Calculated properties

atomic carbon incorporated interstitially just below the Si-terminated (111) facet of C54 TiSi₂, axes a < b < c, 1.5 C atoms/nm², most stable site 2.15 to 4.3 Å deep by rev-vdW-DF2 (remark: the clean surface is partly reconstructed) => vertical position of C above the clean surface's outermost atoms -3.31 angstrom, shortest C–Si distance 1.93 angstrom, Bader charge on C -2.46 e
first-layer C_Si antisite with one dangling bond and three C nearest neighbors close to the SiO₂ interface on the polar surfaces of 4H-SiC (model 4), 0.9 Å into the 4H-SiC from interface 1, the Si face, (0001), of 4H-SiC against SiO2, total charge 0, reaction: among the atoms of C• + NH3, a step that breaks Si-N and forms C-N by HSE (remark: one path at one site in one model; a more direct path may be much lower; not checked against measurements) => forward energy barrier 0.77 eV
silicon (Si), S(Si)–Oᵢ pair, charge +2, Cs symmetry, local vibrational mode: the 2nd highest of 2, mainly a stretch of Si-O by PBEsol at r²SCAN's lattice => vibrational wavenumber in the harmonic approximation using a cell with 64 sites and a single k point 625 cm-1
wurtzite BeO in P63mc, Cu on Be's site by DD-RSH-CAM (remark: this method missed its lab check on levels) => FWHM at 300 K of the luminescence from hole capture by a centre of charge -1 0.85 eV
amorphous mixed oxide of indium, gallium and zinc in the atomic proportions 10:1:1, In atom (bonded to 5 O; 3.60 Å from the defect) at an O vacancy (charge 0; the missing O was bonded to 3 In; nearest metals In at 1.4 Å, In at 2.1 Å, In at 2.2 Å, In at 3.2 Å and In at 3.6 Å) by r²SCAN (remark: not checked against measurements; a learned potential made the glass; with the core hole its sign may differ) => initial-state indium 1s core-electron binding energy minus its mean value in the film without defects 0.17 eV, initial-state In 1s core-level binding energy shift relative to the same atom in the defect-free structure 0.09 eV
surface dissociation step SiH₂F* + * → SiH₂* + F* on Ni/Si-terminated NiSi(111) by r²SCAN+rVV10//rev-vdW-DF2 (remark: the same calculation in rev-vdW-DF2 missed its lab check) => activation barrier relative to the adsorbed reactant 0.54 eV
SiCl₂F₂* → SiCl₂F* + F* on the Si-terminated Mo₅Si₃(110) surface by harmonic transition-state theory on RPBE//rev-vdW-DF2 (remark: the reactant is unbound in this method, so this means little) => log10(k1/s⁻¹), forward step, T = 200 °C -0.6, log10(k1/s⁻¹), forward step, T = 300 °C 1.6, log10(k1/s⁻¹), forward step, T = 400 °C 3.2
hydroxylated bixbyite-phase In₂O₃(111) with 3.4 × 10¹⁴ bridging OH per cm², band of the O-H stretch of OH bonded to two In (one mode per cell) at the reacting site before the step O-H* + HfCl4 → O-HfCl3* + HCl, cell area 1.8 nm² by GGA-PBEsol (remark: not checked against measurements; rough, from few k-points) => IR band intensity per simulation cell (sum over both field directions parallel to the surface) 0.4 km/mol